Simulation summary

Mn3Sn, (10-10) film, about 9 Å thick by BEEF-vdW (remark: doubtful) => workfunction 4.67 eV